Calculated properties

NiPdTe4 (space group #10) was studied in OFR2, where its electronic DOS in a window of about ±0.2 eV centered on the Fermi energy equals 0.487 states/eV per atom.
Within hybrid DFT (HSE06), GaPd (space group #62) (remark: without LO-TO splitting) is found to have a top zone-centre optical mode of 212 cm^-1.
SnMo4GeC2 (space group #187) was studied in PET-MAD-S 1.6 (machine-learned potential), where its E_form equals -0.07 eV per atom.
Rb2LuGaBr6 (space group R-3) was studied in hybrid DFT (HSE06), where its E_form equals -1.77 eV per atom.